{"formula": "single-layer α-In2Se3-structured In2S2Se with atomic planes S/In/S/In/Se from the bottom up", "case": "ref. polar phase with the 4-coordinated metal on the bottom, AbCaB stacking with both metals 6-coordinated and the central anion centred, fully relaxed lattice", "xc": "r2SCAN+rVV10", "remark": "not checked against measurements", "ΔE relative to the polar phase [meV per 5-atom cell]": 44.91}
{"formula": "2D Ga2Te3 monolayer of the α-In2Se3 structure type", "case": "in a form that is polar, but stacked as AbBaC, on its own relaxed lattice", "xc": "DFT (r2SCAN)", "remark": "not checked against measurements; the gap closes away from the polar form, so it's sensitive to the k-mesh; the polar form is unstable", "ΔE relative to the polar phase [meV per 5-atom cell]": 11.55}
{"formula": "an α-In2Se3-type monolayer of AlInSeTe2 (Te-Al-Se-In-Te from the bottom)", "case": "the polar form is the one with its fourfold metal below, in a form that is polar, but stacked as AbBaC, on the polar form's lattice", "xc": "r2SCAN+rVV10", "remark": "not checked against measurements", "ΔE relative to the polar phase [meV per 5-atom cell]": 10.37}
{"formula": "1L GaInS3 (α-In2Se3 prototype, bottom→top S-Ga-S-In-S)", "case": "ref. polar phase with the 4-coordinated metal on the bottom, AbCaB stacking with both metals 6-coordinated and the central anion centred, fully relaxed lattice", "xc": "r2SCAN+rVV10", "remark": "not checked against measurements", "ΔE relative to the polar phase [meV per 5-atom cell]": 471.29}